First-principles data

HSE12 run on (010)-oriented Ga4NP2As surface (No. 8), 5.6 Å film finished: CBM depth below vacuum = 4.37 eV
HSE06 hybrid DFT run on SrTiO3 (P21/m), (010) surface, 5.8 Å film finished: CBM depth below vacuum = 1.19 eV [lab value: SrTiO3 (perovskite, Pm-3m): electron affinity = 4.1 eV]
GGA-PBEsol run on Cs4TeHI (I4mm), (100) surface, 5.6 Å film finished: CBM depth below vacuum = 0.91 eV
GGA-PBEsol run on LuOBr, sheet finished: CBM depth below vacuum = 3.36 eV
GGA-PBEsol run on (001)-oriented orthorhombic calcium titanate surface, 10.7 Å film finished: CBM depth below vacuum = 3.47 eV
r2SCAN+D3(BJ)-ATM run on (11-20)-oriented LiAuH2 surface (No. 166), 14.1 Å film (remark: doubtful: the k-points may have missed a band edge, or a crossing of bands) finished: CBM depth below vacuum = 3.81 eV
GGA-PBEsol run on (101)-oriented tetragonal thallium monosulfide surface (No. 140), 7.7 Å film finished: CBM depth below vacuum = 3.86 eV
WC run on Ag2HgGeS3Te (Cm), (010) surface, 4.0 Å film finished: CBM depth below vacuum = 3.88 eV
r2SCAN meta-GGA run on (010)-oriented wolframite-type magnesium molybdate surface, 17.1 Å film finished: CBM depth below vacuum = 4.09 eV
rVV10 run on GdSI (No. 59), ultrathin sheet, 1 layer finished: CBM depth below vacuum = 5.02 eV
rVV10 run on Hf2SnSe6 (No. 12), ultrathin sheet, 1 layer finished: CBM depth below vacuum = 5.52 eV
HSE06 hybrid DFT run on (010)-oriented Mg2ZnTe3 surface (No. 9), 20.1 Å film finished: CBM depth below vacuum = 3.23 eV
HSE06 hybrid DFT run on AuInTe2, neutral vacancy on the gold sublattice in a sheet, 32-atom cell finished: CBM depth below vacuum = 4.55 eV
GGA-PBEsol run on (111)-oriented Ca2RuH6 surface (No. 225), 12.3 Å film finished: CBM depth below vacuum = 1.60 eV
HSE06 hybrid DFT run on (11-20)-oriented InAl3As4 surface (No. 156), 6.1 Å film finished: CBM depth below vacuum = 4.19 eV
HISS run on (100)-oriented Cs2CaI4 surface (No. 139), 6.0 Å film finished: CBM depth below vacuum = 1.50 eV
GGA-PBEsol run on (110)-oriented Na4GaI5 surface (No. 12), 8.6 Å film finished: CBM depth below vacuum = 2.34 eV
r2SCAN+D3(BJ) run on SnSe5 (No. 12), ultrathin sheet, 4 layers finished: CBM depth below vacuum = 5.27 eV
MVS run on AsP3 (Cm), sheet, 3 layers (remark: doubtful) finished: CBM depth below vacuum = 4.92 eV
r2SCAN meta-GGA run on (010)-oriented scandium(III) telluride surface (No. 11), 4.1 Å film finished: CBM depth below vacuum = 4.32 eV
r2SCAN meta-GGA run on CaTl2I4 (C2/m), (100) surface, 6.5 Å film finished: CBM depth below vacuum = 2.98 eV
GGA-PBEsol run on (010)-oriented Ba2ThCu2S5 surface (No. 12), 8.1 Å film finished: CBM depth below vacuum = 2.90 eV
HSE06 hybrid DFT run on CoTeI (No. 11), ultrathin sheet, 1 layer finished: CBM depth below vacuum = 3.94 eV
MS0 run on Ba2AuSb, (110)-oriented film, about 12 Å thick (on the ordered crystal's own axes), with Bi for the outermost Sb finished: CBM depth below vacuum = 2.50 eV
HISS+SOC run on (010)-oriented Cd4S3Te surface (No. 8), 4.2 Å film finished: CBM depth below vacuum = 3.22 eV
r2SCAN meta-GGA run on (100)-oriented Ga5P4Sb surface (No. 82), 13.2 Å film finished: CBM depth below vacuum = 3.57 eV
r2SCAN meta-GGA run on (100)-oriented In5Cl3I2 surface (No. 12), 6.3 Å film finished: CBM depth below vacuum = 2.84 eV
HISS+SOC run on (001)-oriented Li3Ba2NbN4 surface (No. 15), 14.3 Å film finished: CBM depth below vacuum = 1.03 eV
SG4 run on HfSn4S9Se (No. 8), ultrathin sheet, 1 layer finished: CBM depth below vacuum = 5.50 eV
optB88-vdW run on Ag2CdSiS3Te (Cm), (010) surface, 3.9 Å film finished: CBM depth below vacuum = 3.68 eV
GGA-PBEsol run on (11-20)-oriented BaCuBi surface (No. 187), 9.3 Å film finished: CBM depth below vacuum = 2.88 eV
HSE06 hybrid DFT run on MoSTe (Imm2), sheet, 2 layers finished: CBM depth below vacuum = 3.88 eV